Simulation summary

formula & space group & system & theory & remark & result \\
\hline
BiAg$_{14}$Au & Amm2 & neutral Ag vacancy (site 5 of 7), pure-element reservoirs, 32-atom supercell & GGA-PBEsol & - & E$_{form}$ 1.05 eV \\
BiCdKCl$_{6}$ & P312 & (11$\bar{2}$0) slab, film thickness 3.5 Å & r²SCAN+SOC & doubtful: it includes the strain energy of another functional's geometry & surface energy per unit area 0.22 J/m2 \\